formula, space group, functional, mean atomic volume [Å³ per atom]
Sc2S3, C2/m, LDA, 19.9
ordered Li0.5Na0.5NbSe3, Pmm2, PBEsol, 27.1
LaRu2Cu2C, P4/mmm, r2SCAN+SOC, 15.2
Mg3Ca, Pm-3m, HSE06, 27.5